First-principles data

Task: estimate the r²SCAN result for aluminum niobate (AlNbO4) (I41md, No. 109).
Answer: volumetric mass density 4.93 g cm⁻³, energy relative to competing phases 58 meV atom⁻¹ and cohesion energy 6.60 eV/atom

Task: estimate the r²SCAN result for Mg16Hf15ReB64 (P6/mmm, No. 191).
Answer: volumetric mass density 6.99 g cm⁻³, energy relative to competing phases 33 meV atom⁻¹, cohesion energy 6.06 eV/atom and DOS(EF) 0.14 per eV per atom

Q: What does r²SCAN give for Al6C3N2 (R-3m)?
A: The volumetric mass density is 3.05 g cm⁻³, the energy relative to competing phases is 102 meV atom⁻¹ and the cohesion energy is 5.55 eV/atom.
In the lab, Al6C3N2 (R-3m) shows a density of 3.076 g/cm³ (X-ray density, X-ray diffraction).

Task: estimate the r²SCAN result for SrNi4B (Pnma).
Answer: volumetric mass density 7.07 g cm⁻³, energy relative to competing phases 30 meV atom⁻¹, cohesion energy 4.60 eV/atom and DOS(EF) 0.41 per eV per atom

Q: What does r²SCAN+U+rVV10 give for Cu3Mn2TaO6 (C2/m, No. 12)?
A: The volumetric mass density is 6.35 g cm⁻³ and the energy relative to competing phases is 85 meV atom⁻¹.

Task: estimate the r²SCAN+rVV10 result for Ba3AlO3NHF (P212121, No. 19).
Answer: volumetric mass density 5.48 g cm⁻³, energy relative to competing phases 16 meV atom⁻¹ and cohesion energy 5.37 eV/atom

Task: estimate the r²SCAN+U+rVV10 result for CoMoTeO6 (P21212, No. 18).
Answer: volumetric mass density 5.44 g cm⁻³ and energy relative to competing phases 12 meV atom⁻¹

Task: estimate the r²SCAN result for CoNi8Cu6 (I4/m).
Answer: volumetric mass density 9.25 g cm⁻³, energy relative to competing phases 56 meV atom⁻¹, cohesion energy 4.30 eV/atom and DOS(EF) 0.91 per eV per atom

Q: What does r²SCAN give for YThO3I (P4/nmm, No. 129)?
A: The volumetric mass density is 6.98 g cm⁻³, the energy relative to competing phases is 9 meV atom⁻¹ and the cohesion energy is 6.90 eV/atom.

Task: estimate the r²SCAN+rVV10 result for actinium oxide (Ac2O3) (Pnma, No. 62).
Answer: volumetric mass density 9.48 g cm⁻³, energy relative to competing phases 102 meV atom⁻¹ and cohesion energy 6.78 eV/atom
In the lab, Ac2O3 (P-3m1) shows a density of 9.19 g/cm³ (printed as specific gravity).

Task: estimate the r²SCAN+rVV10 result for claudetite (arsenic trioxide) (P21/c, No. 14).
Answer: volumetric mass density 4.30 g cm⁻³, energy relative to competing phases -129 meV atom⁻¹ and cohesion energy 4.21 eV/atom
As measured, it has a density of 4020 kg/m³ (monoclinic (claudetite II)) and a cohesive energy of 4.1007 eV per atom (claudetite, 0 K).

Q: What does r²SCAN give for NaY2S3 (C2/m, No. 12)?
A: The volumetric mass density is 3.80 g cm⁻³, the energy relative to competing phases is 10 meV atom⁻¹, the cohesion energy is 5.21 eV/atom and the DOS(EF) is 0.34 per eV per atom.